DFT results

At the PBEsol level, CdCsI₂Br (Pmmm, orthorhombic) (-1.2% uniaxial strain along [010]) shows an E(ε) − E(0) of 0.813 meV atom⁻¹ and a longitudinal stress in uniaxial tension (+) or compression (−) of -0.548 GPa.